DFT results

We ran HSE06 on the Si-vacancy pair (Si_Ga–V_Ga) in GaN (charge -1, spin 1/2, about C1 symmetry, nucleus: Ga with 4 N at 1.92 to 1.95 Å, 1.93 Å from the atom with the most spin) (remark: the isotropic part lacks core polarization) and found that its smallest-magnitude principal value of the ⁶⁹Ga hyperfine tensor is -89.8 MHz, its ⁶⁹Ga principal hyperfine coupling constant (second largest in magnitude) is -98.1 MHz and its ⁶⁹Ga principal hyperfine coupling constant (largest in magnitude) is -102 MHz.